First-principles data

[MN12-SX] purple plague (Al2Au) (Fm-3m, no. 225): density of states within about 0.2 eV of the Fermi level = 0.272 states/eV per atom, mean Fermi velocity = 12.13 10⁵ m/s
[r²SCAN-L] ordered Ba0.5Sr0.5F (R-3m, no. 166), ε_biax = +1.5% in the (0001) plane: density of states within about 0.2 eV of the Fermi level = 0.258 states/eV per atom, energy relative to the unstrained cell = 1.965 meV/atom, mean in-plane stress, positive in tension = 1.027 GPa
[DFT (LDA)] CrVB2 (Amm2, no. 38), 5 GPa: volume = 8.1 Å³/atom
[HSE12s] IrSi2 (Pnnm, no. 58): volume = 15.3 Å³/atom